Simulation summary

Compound  Symmetry  Functional  ρ [g/cm^3]  Average nearest-neighbor distance ⟨dNN⟩ [Å]  a [Å]  Cell parameter along the c axis [Å]  Mean distance d_avg of the 4 nearest atoms from the Ga site [Å]
Al2 As1 Ga1 P2  P3m1  DFT (PBEsol)  3.406  2.379  3.912  9.582  2.405